First-principles data

Q: What does r2SCAN meta-GGA give for Mn3FeN4 [I-42m]?
A: The interband ε2 (3 eV) is 11 and the interband ε2 (5 eV) is 5.6.

Task: estimate the r2SCAN meta-GGA result for La10Sn3Ge3 [P-62m, #189].
Answer: sizes of spin moments (with spin-orbit coupling, La) 0.17 μB and net spin moment (with spin-orbit coupling) 4.46 μB per formula unit

Q: What does r2SCAN meta-GGA give for Zr2Se [Pnnm, #58]?
A: The interband ε2 (3 eV) is 14 and the interband ε2 (5 eV) is 8.0.

Q: What does r2SCAN meta-GGA give for ScTiNiSi2 [C2/m, #12]?
A: The reflectance (450 nm) is 45 %, the reflectance (550 nm) is 51 %, the reflectance (633 nm) is 51 % and the reflectance (650 nm) is 51 %.